Computed values

Rh₄Fe₃V (space group Pmma) by r2SCAN meta-GGA → enthalpy of formation -0.23 eV/atom